Calculated properties

- Si-Si bond breaking in Si(OH)F-Si by OH⁻/N(CH3)4⁺ in water, edge site, ten-atom Si cage with H termination, (100)-face cluster model, 3 extra explicit H2O, [preassociated etchant] = 1 M, associative mechanism: PBE0-D3(BJ)/SMD//B3LYP-D4 (remark: this method missed its lab check) Gibbs energy of the product complex relative to the separated reactants (25 °C) -100.7 kJ/mol
- 3C-GaP, Mg_Ga-O_P associate, charge 0, atom: O with 1 Mg at 2.10 Å and 3 Ga at 2.13 to 2.14 Å, part of the defect: HSE06 ΔSCF on r²SCAN geometries (remark: such values missed their lab check; one k-point can split like atoms by about 0.3 eV) core-level O 1s binding-energy shift (relative to O on P's site at charge +1) 0.10 eV
- Al(Me-amd)Cl2 on CoAl(110), mixed Al/Co termination, Me-amd: N,N'-dimethylacetamidinate: r²SCAN+rVV10//rev-vdW-DF2 (remark: the same calculation in rev-vdW-DF2 missed its lab check on binding energies; the slab's lower magnetic state isn't used) harmonic free energy of adsorption at 10 Pa (400 °C) -0.09 eV
- interstitial O near the interface of amorphous Al2O3 on β-Ga2O3(-201), 0.7 Å into the β-Ga2O3 from interface 1, bonded to 1 Al + 1 Ga + 1 O at charge +1, bonded to 3 Al at charge -2: r2SCAN (remark: one site in one model; the defect moves or rebonds away from this site; its depth differs with its charge; the same calculation in HSE06 missed its lab check) effective correlation energy U (charge 0) 1.67 eV, effective correlation energy U (charge -1) -0.04 eV
- amorphous In-Zn-O with In:Zn = 5:1, O atom (bonded to 2 In and 2 Zn at 1.97 to 2.16 Å), undefected host, quenched structure no. 4: LAK on r²SCAN geometries (remark: such values missed their lab check; a learned potential made the glass) quadrupole coupling C_Q of ¹⁷O -1.37 MHz
- amorphous InGaZnO4 with 6.9 OH per nm², band of the Si-Cl stretch of Cl bonded to Si (mixed with the Si-Si stretch of Si bonded to three Cl and Si; the higher in wavenumber of 2 such; one mode per cell) at the reacting site after the step O-Si(SiCl3)Cl2* + H2O → O-Si(SiCl3)Cl(OH)* + HCl (earlier: Si2Cl6 binds at O-H and loses Cl as HCl; SiCl3 = trichlorosilyl), 1.2 nm² cell: PBEsol (remark: one small patch, and a learned potential made the glass; another conformer than in r2SCAN+rVV10; the product may have lower forms) mean length of the stretching bonds 2.054 Å
- wurtzite GaN, Mn_Ga-Li_i associate, charge +1, spin 2, about C1 symmetry, nucleus: Ga with 4 N at 1.88 to 2.00 Å and 1 Li at 2.33 Å, 3.39 Å from the atom with the most spin: PBEsol on HSE06 geometries (remark: the isotropic part lacks core polarization) isotropic ⁶⁹Ga hyperfine coupling a 29.5 MHz, axial ⁶⁹Ga hyperfine coupling b (A∥ = a + 2b) 1.71 MHz
- amorphous oxide with a metal composition of In:Ga:Zn = 1:4:1, O atom (bonded to 3 Ga; 3.99 Å from the defect) at an O vacancy (charge +2; the missing O was bonded to 3 Ga; nearest metals Ga at 1.6 Å, Ga at 2.3 Å, Ga at 3.0 Å, Ga at 3.2 Å and Ga at 3.3 Å): r2SCAN (remark: not checked against measurements; a learned potential made the glass; includes a lasting rearrangement of the glass; without the cell's charged background, about 0.2 eV higher per unit of positive charge; with the core hole its sign may differ) initial-state O 1s binding-energy shift (relative to its element's mean in the defect-free film) -0.02 eV, initial-state O 1s binding-energy shift (relative to the same atom without the defect) 0.01 eV